First-principles data

compound & case & theory & remark & net spin within the atom's Voronoi cell [electrons] \\
\hline
beta-Si3N4 & complex formed by aluminum at the silicon position and a hydrogen interstitial defect, charge -1, spin 1/2, about Cs symmetry, nucleus: Si with 4 N at 1.73 to 1.74 Å, 2.74 Å from the atom with the most spin & PBEsol on HSE06 geometries & this charge is never the stable one & 0.000 \\
baddeleyite-type HfO2 & complex formed by fluorine at the oxygen position and a hydrogen interstitial defect, charge +1, spin 1/2, on the O site with 3 Hf at a mean 2.08 Å, about C1 symmetry, nucleus: Hf with 7 O at 2.05 to 2.27 Å, 5.66 Å from the atom with the most spin & DD-PBE0 on HSE06 geometries & this charge is never the stable one & 0.009 \\